| Compound | Space group | Case | Functional | Remark | Average in-plane normal stress (+ tensile, − compressive) [GPa] |
|---|---|---|---|---|---|
| Ge1 N8 Si5 | Pm | -3% isotropic strain within the (001) plane | DFT (PBE) | - | -13.98 |
| Cu2 O1 | Pn-3m | +2.4% isotropic strain within the (111) plane | DFT (PBE) | doubtful | 1.370 |
| CsCl-type FeAl | - | +1% isotropic strain within the (110) plane | DFT (PBEsol) | doubtful | 3.982 |
| ScInGaAlO6 | R3 | +3% biaxial strain in the (0001) plane, other dimensions held | DFT (PBE) | - | 12.29 |
| Hf3 Nb2 O10 | I4/mmm | -2.4% isotropic strain within the (001) plane | DFT (r2SCAN) | - | -16.29 |
| Br3 Cs2 I3 Sn2 | Pmmm | -0.75% isotropic strain within the (001) plane | DFT (LDA) | - | -0.487 |
| Ag3CuIn8 | C222 | -4.5% biaxial strain in the (001) plane | DFT (PBE) | - | -6.482 |
| Ge1 Si3 | R3m | -2% isotropic strain within the (0001) plane | DFT (PBEsol) | - | -4.400 |